DFT results

gas-phase ion-pair formation e⁻ + EtCOMe → CH3CO⁺ + C2H5⁻ + e⁻, parent molecule: 2-butanone; B2GP-PLYP-D3(BJ)//ωB97X-D3(BJ) (remark: not checked against measurements); thermochemical threshold E_th(0 K) 10.68 eV
F⁻-induced Si–O bond scission in the SiO₂ model cluster Si(OH)F₂-OSiH₃ in water, 3 further explicit waters, etchant at 1 mol/L, associative path; ωB97M-V/SMD//B3LYP-D4 (remark: this method missed its lab check; no saddle was found, so a constrained structure stands in for it); relative electronic energy of TS1 (Si–F bond forming, separated reactants = 0) -43.4 kJ mol⁻¹
ZnInGaO4 (R3m), W on Zn's site, ordered model, charge +4, no free-carrier scattering, 1e20 defects/cm³, 300 K, relaxation-time approximation; r2SCAN + T-matrix and Boltzmann transport (remark: this method missed its lab check on dopants that give free carriers; the defect's scattering is probably a little low; the real, disordered material conducts heat much less well); phonon frequency f_50 at 50% of the accumulated κ_ph 1.1 THz; phonon MFP Λ at κ_cum/κ_L = 50% 390 nm
surface-bound SiH₂I on (210)-oriented TiSi (silicon termination, axial lengths b < c < a); optB88-vdW//rev-vdW-DF2 (remark: the same calculation in rev-vdW-DF2 missed its lab check; some starts fell apart, so it may be short-lived); formation energy taking SiH₄(g), HI(g) and H₂(g) as reference states -2.11 eV